Calculated properties

hybrid DFT (HSE06) run on a-InGaO (In:Ga = 1:2), O vacancy holding one H (charge 0; as H on metal; the missing O was bonded to 3 Ga; nearest metals Ga at 1.6 Å, Ga at 1.9 Å, Ga at 2.3 Å, In at 3.3 Å and In at 3.7 Å) (remark: not checked against measurements; a learned potential made the glass; it may ionize in a larger cell) finished: relative energy referenced to the average of the two adjacent charge states (if positive, not stable at any Fermi level) = 1.54 eV
hybrid DFT (HSE06) run on a-GaZnO (Ga:Zn = 1:2), interstitial H (charge 0; as H on metal; nearest metals Zn at 1.7 Å, Ga at 1.9 Å, Ga at 2.7 Å, Zn at 2.9 Å and Ga at 2.9 Å) (remark: not checked against measurements; a learned potential made the glass; the structure isn't a minimum in HSE06) finished: energy relative to the mean of the two neighbouring charge states, positive if this form is never stable, counting only the hydride at -1 = 2.26 eV